r2SCAN run on delafossite silver indium oxide [#166] finished: net moment = 0.0 μB per atom
r2SCANh run on TlAg31S16 [#44] finished: net moment = 0.0 μB per atom
r2SCAN+rVV10 run on KGaTe2 [#122] finished: net moment = 0.0 μB per atom
HSEsol run on Ca7Ag16CdTe16 [P-3m1] finished: net moment = 0.0 μB per atom
r2SCAN+rVV10 run on GaTi4Se8I [#160] (remark: the magnetic order is undecided) finished: net moment = 0.1 μB per atom
MS2 run on Sr7Nb2O12 [R-3] finished: net moment = 0.0 μB per atom
HSE06 run on Sr2AgAlAs2Se [#10] finished: net moment = 0.0 μB per atom
r2SCAN+U run on Cs2LiFe(AsO4)2 [Pc] finished: net moment = 0.0 μB per atom
r2SCAN run on Zr2W3Si [#194] finished: net moment = 0.0 μB per atom
r2SCAN run on BaGd3YSi3O13 [#173] (remark: the magnetic order is undecided) finished: net moment = 0.0 μB per atom
r2SCAN+rVV10 run on Ag4CdHf2OF12 [#12] finished: net moment = 0.0 μB per atom
r2SCAN run on Bi2Sb3As3O12 [#2] finished: net moment = 0.0 μB per atom
HSE06 run on PdF2 [P21/c] finished: net moment = 0.0 μB per atom
r2SCAN+rVV10 run on Rb3P7 [P-3] finished: net moment = 0.0 μB per atom
LAK run on Ba16Sr16Mg15SiP32 [Cm] finished: net moment = 0.0 μB per atom
r2SCAN run on Mn5Ga2Si [I4/mmm] (remark: the magnetic order is undecided) finished: net moment = 0.8 μB per atom
r2SCAN run on Ti2NbAu2B4 [P-3m1] finished: net moment = 0.0 μB per atom
r2SCAN+U run on Cu2Sc2O5 [Pna21] finished: net moment = 0.0 μB per atom
vdW-DF3-opt2 run on zirconium trisulphide (ZrS3) [#11] finished: net moment = 0.0 μB per atom
r2SCAN run on CaHg5Zn2S8 [#111] finished: net moment = 0.0 μB per atom
r2SCANh run on Mg11BeSnSi11As24 [#1] finished: net moment = 0.0 μB per atom
r2SCAN+rVV10 run on LaZn3P3 [#194] finished: net moment = 0.0 μB per atom
r2SCAN run on Y3Ga3Al2O12 garnet finished: net moment = 0.0 μB per atom
r2SCAN run on Pt4Cu3 [#194] finished: net moment = 0.0 μB per atom